crystal; space group; method; remark; energy of formation [eV per atom]
RuWMo4; P4/mmm, tetragonal; OFR2; doubtful: it includes the strain energy of another functional's geometry; 0.1